Computed values

Task: estimate the AM05 result for AgInGeSe4 in I-4 (+1% uniaxial strain along [001]).
Answer: E_strain 0.229 meV atom⁻¹ and uniaxial stress σ (positive in tension) 0.288 GPa

Task: estimate the PBEsol result for Al2SSi in I-42d (+1% [100] uniaxial strain).
Answer: E_strain 0.348 meV atom⁻¹ and uniaxial stress σ (positive in tension) 0.561 GPa

Q: What does PBEsol give for wurtzite InAs in P63mc (-3% biaxial strain in the (0001) plane)?
A: The E_strain is 19.66 meV atom⁻¹ and the direction-averaged in-plane stress σip (positive for tension) is -3.847 GPa.

Task: estimate the r2SCAN result for SrBiBS4 in C2/m (+1.2% biaxial strain in the (100) plane).
Answer: E_strain 1.482 meV atom⁻¹ and direction-averaged in-plane stress σip (positive for tension) 0.809 GPa

Task: estimate the mBEEF result for delafossite AgInO2 in R-3m (-1% [11-20] uniaxial strain).
Answer: E_strain 0.934 meV atom⁻¹ and uniaxial stress σ (positive in tension) -1.435 GPa

Task: estimate the BLYP+D3 result for Cs2I6Po in I4/m ((001) in-plane biaxial strain of +4.5%) (remark: doubtful).
Answer: E_strain 12.50 meV atom⁻¹ and direction-averaged in-plane stress σip (positive for tension) 0.774 GPa

Task: estimate the CHGNet 0.3.0 (machine-learned potential) result for fluorite-type CoSi2 ((110) in-plane biaxial strain of +1%).
Answer: E_strain 0.971 meV atom⁻¹ and direction-averaged in-plane stress σip (positive for tension) 1.238 GPa

Q: What does PET-MAD-S 1.6 (machine-learned potential) give for Ge2Ru in C2/m (+0.5% [100] uniaxial strain)?
A: The E_strain is 0.282 meV atom⁻¹ and the uniaxial stress σ (positive in tension) is 1.159 GPa.

Q: What does r2SCAN give for BaSi2 in P4332 (+2% biaxial strain in the (111) plane)?
A: The E_strain is 8.197 meV atom⁻¹ and the direction-averaged in-plane stress σip (positive for tension) is 2.468 GPa.

Task: estimate the SevenNet-0 (machine-learned potential) result for AlBCr2 in P6_3/mmc (-0.8% [11-20] uniaxial strain).
Answer: E_strain 0.273 meV atom⁻¹ and uniaxial stress σ (positive in tension) -1.026 GPa

Task: estimate the r2SCAN result for Be3ZnSeTe3 in Pm (+2% biaxial strain in the (100) plane).
Answer: E_strain 7.513 meV atom⁻¹ and direction-averaged in-plane stress σip (positive for tension) 2.557 GPa

Q: What does PBEsol give for BGa3P4 in R3m (-2% [0001] uniaxial strain)?
A: The E_strain is 4.569 meV atom⁻¹ and the uniaxial stress σ (positive in tension) is -4.076 GPa.

Task: estimate the PBEsol result for ordered AlP0.75Sb0.25 in Amm2 (-1.2% [100] uniaxial strain).
Answer: E_strain 1.143 meV atom⁻¹ and uniaxial stress σ (positive in tension) -1.334 GPa

Q: What does r2SCAN+D3(BJ) give for 15R-CSi in R3m ((11-20) in-plane biaxial strain of +1.6%)?
A: The E_strain is 9.364 meV atom⁻¹ and the direction-averaged in-plane stress σip (positive for tension) is 8.954 GPa.

Q: What does PET-OMat-S (machine-learned potential) give for Ge2Si3Sn in P3m1 (-2.4% [0001] uniaxial strain)?
A: The E_strain is 5.637 meV atom⁻¹ and the uniaxial stress σ (positive in tension) is -3.074 GPa.

Q: What does PET-OMAD-S (machine-learned potential) give for WC-type CMo ((0001) in-plane biaxial strain of -2%)?
A: The E_strain is 16.83 meV atom⁻¹ and the direction-averaged in-plane stress σip (positive for tension) is -13.72 GPa.

Task: estimate the PET-OMat-S (machine-learned potential) result for beta-BW (+2.4% uniaxial deformation along [010], cell otherwise fixed).
Answer: E_strain 8.490 meV atom⁻¹ and uniaxial stress σ (positive in tension) 10.28 GPa

Task: estimate the PET-OMat-S+D3(BJ) (machine-learned potential) result for ZrSiO4 in I41/amd (+1% biaxial strain in the (110) plane).
Answer: E_strain 2.084 meV atom⁻¹ and direction-averaged in-plane stress σip (positive for tension) 3.011 GPa

Task: estimate the rev-vdW-DF2 result for rock-salt BaTe ((110) in-plane biaxial strain of +1.5%).
Answer: E_strain 3.472 meV atom⁻¹ and direction-averaged in-plane stress σip (positive for tension) 0.827 GPa

Task: estimate the r2SCAN+D3(BJ) result for ordered Mg0.4Zn0.6S0.2Se0.8 in R3m ((10-10) in-plane biaxial strain of -0.8%).
Answer: E_strain 0.971 meV atom⁻¹ and direction-averaged in-plane stress σip (positive for tension) -0.850 GPa

Q: What does PET-OMat-S (machine-learned potential) give for Cs2O5P2S in Imm2 ((001) in-plane biaxial strain of +2%)?
A: The E_strain is 1.767 meV atom⁻¹ and the direction-averaged in-plane stress σip (positive for tension) is 0.519 GPa.

Task: estimate the vdW-DF2 result for C3GeSi5Sn3 in Cm (+3% biaxial strain in (001), no Poisson relaxation).
Answer: E_strain 20.20 meV atom⁻¹ and direction-averaged in-plane stress σip (positive for tension) 5.132 GPa

Task: estimate the PBEsol result for CMn3Zn in Pm-3m ((110) in-plane biaxial strain of +2.4%) (remark: doubtful).
Answer: E_strain 7.073 meV atom⁻¹

Task: estimate the rVV10 result for ordered MgBr0.5I1.5 in Pm (-1.5% [010] uniaxial strain).
Answer: E_strain 1.059 meV atom⁻¹ and uniaxial stress σ (positive in tension) -0.675 GPa